First-principles data

formula & space group & case & functional & result \\
\hline
Pb2HgSn3Se6 & C2/m & -3% uniaxial strain along [010], other dimensions held & GGA-PBEsol & lowest optical phonon at the zone centre (negative if imaginary) 27.51 cm⁻¹ \\
tetragonal monostrontium ruthenate & I4/mcm & (110) plane strained biaxially by -0.5% & PET-OMat-S (machine-learned potential) & energy relative to the unstrained cell 0.719 meV/atom; mean in-plane stress, positive in tension -1.770 GPa \\